Calculated properties

| formula | symmetry | method | result |
|---|---|---|---|
| InSnVF6 | P1, triclinic | r²SCAN+U+rVV10 | mean phonon frequency (In) 69 cm-1; mean phonon frequency (Sn) 109 cm-1; mean phonon frequency (V) 312 cm-1; mean phonon frequency (F) 262 cm-1 |
| stannite-type Cu2CoSnSe4 | - | r²SCAN | mean phonon frequency (Cu) 123 cm-1; mean phonon frequency (Co) 172 cm-1; mean phonon frequency (Sn) 134 cm-1; mean phonon frequency (Se) 156 cm-1 |
| Sr2ZnP2 | Cmc21 | r²SCAN+rVV10 | mean phonon frequency (Sr) 122 cm-1; mean phonon frequency (Zn) 125 cm-1; mean phonon frequency (P) 233 cm-1 |
| K3Mo2O7Br | P63/mmc | r²SCAN | mean phonon frequency (K) 103 cm-1; mean phonon frequency (Mo) 286 cm-1; mean phonon frequency (O) 412 cm-1; mean phonon frequency (Br) 71 cm-1 |
| CdThMo3O12 | P63/m | r²SCAN | mean phonon frequency (Cd) 121 cm-1; mean phonon frequency (Th) 115 cm-1; mean phonon frequency (Mo) 299 cm-1; mean phonon frequency (O) 423 cm-1 |
| CuCo4GaSe8 | F-43m, cubic | r²SCAN | mean phonon frequency (Cu) 130 cm-1; mean phonon frequency (Co) 244 cm-1; mean phonon frequency (Ga) 175 cm-1; mean phonon frequency (Se) 181 cm-1 |
| CsH2PO2 | Pnma, orthorhombic | r²SCAN | mean phonon frequency (Cs) 57 cm-1; mean phonon frequency (H) 1338 cm-1; mean phonon frequency (P) 471 cm-1; mean phonon frequency (O) 407 cm-1 |
| MnGaTaO6 | P42nm | r²SCAN+U | mean phonon frequency (Mn) 340 cm-1; mean phonon frequency (Ga) 223 cm-1; mean phonon frequency (Ta) 165 cm-1; mean phonon frequency (O) 475 cm-1 |
| WMo3 | P2/m | r²SCAN | mean phonon frequency (W) 150 cm-1; mean phonon frequency (Mo) 201 cm-1 |
| chalcopyrite BeSnP2 | - | r²SCAN | mean phonon frequency (Be) 481 cm-1; mean phonon frequency (Sn) 143 cm-1; mean phonon frequency (P) 299 cm-1 |
| SbAsTe3 | Pnma, orthorhombic | r²SCAN+rVV10 | mean phonon frequency (Sb) 95 cm-1; mean phonon frequency (As) 120 cm-1; mean phonon frequency (Te) 94 cm-1 |
| MgRu2O6 | P321, trigonal | r²SCAN | mean phonon frequency (Mg) 360 cm-1; mean phonon frequency (Ru) 250 cm-1; mean phonon frequency (O) 460 cm-1 |